First-principles data

PBEsol run on TaSiC2 (No. 156) finished: density = 7.978 g/cm³, mean distance to the nearest neighbour = 1.956 Å, lattice constant a = 3.211 Å, mean distance from the Ta site to its 4 nearest neighbours = 2.062 Å
PBEsol run on Ta2TiC3 (No. 164), +1.5% uniaxial strain along [0001] finished: density of states within about 0.2 eV of the Fermi level = 0.316 states/eV per atom, energy relative to the unstrained cell = 3.552 meV/atom, uniaxial stress, positive in tension = 6.880 GPa